Computed values

PET-OMat-S (machine-learned potential) predicts that Fe2Ni3Zn in P4/mmm has a C44 of 110.9 GPa.

MACE-MPA-0 (machine-learned potential) gives Ni3Cu3Sn2 in P-6m2 a C44 of 49.64 GPa and a polycrystalline Poisson's ratio ν (Hill average) of 0.330.